DFT results

crystal & space group & system & functional & remark & E_bind (> 0 attractive, < 0 repulsive) [eV] \\
\hline
copper (Cu) & Fm-3m, cubic & substitutional-interstitial Mo-B pair (Mo on the Cu site), 108-site supercell, pair separation 2.29 Å, 3 common host neighbors, B coordinated by 6 Cu & PBEsol on rescaled r²SCAN geometries & not checked against measurements; the lone B has another site of nearly the same energy & 0.499 \\